Simulation summary

When an IrNbSr(100) slab (P4/nmm, No. 129) (11.3 Å thick) is calculated with PBEsol, the surface energy is 1.4 J/m2.
We ran LDA on a RhMgSi₂(010) slab (Cmcm, No. 63) (4.5 Å thick) (remark: doubtful: it includes the strain energy of another functional's geometry) and found that its surface energy is 1.6 J/m2.
When a Rh₄VMg₃(10-10) slab (R-3m, No. 166) (3.7 Å thick) is calculated with r2SCAN, the surface energy is 2.0 J/m2.
When a VKCl₆(110) slab (F-43m, No. 216) (17.0 Å thick) is calculated with LDA (remark: doubtful: it includes the strain energy of another functional's geometry), the surface energy is 0.1 J/m2.
When the (001) surface of HfB (Cmcm) (6.4 Å film) is calculated with r2SCAN, the surface energy is 2.8 J/m2.
When the (100) surface of CuTa2O6 (P-1) (7.3 Å film) is calculated with r2SCAN (remark: not the ground state), the surface energy is 0.9 J/m2.
When an Au₄Pd₃(010) slab (Immm, No. 71) (5.9 Å thick) is calculated with r2SCAN, the surface energy is 1.5 J/m2.
We ran HSE06 on a CoRu₂(0001) slab (P-3m1, No. 164) (12.6 Å thick) (remark: doubtful: it includes the strain energy of another functional's geometry) and found that its surface energy is 2.6 J/m2.
When a GaNiLa(11-20) slab (P6₃/mmc, No. 194) (8.5 Å thick) is calculated with LDA (remark: doubtful: it includes the strain energy of another functional's geometry), the surface energy is 1.3 J/m2.
When a PdIrGe(100) slab (P4/nmm, No. 129) (9.6 Å thick) is calculated with WC (remark: doubtful: it includes the strain energy of another functional's geometry), the surface energy is 1.6 J/m2.
We ran HSE06 on an Al₂Fe₃Si(10-10) slab (P6₃/mmc, No. 194) (4.1 Å thick) (remark: doubtful: it includes the strain energy of another functional's geometry) and found that its surface energy is 1.6 J/m2.
When a CdKSbCl₆(11-20) slab (P312, No. 149) (13.7 Å thick) is calculated with r2SCAN+SOC (remark: doubtful: it includes the strain energy of another functional's geometry), the surface energy is 0.1 J/m2.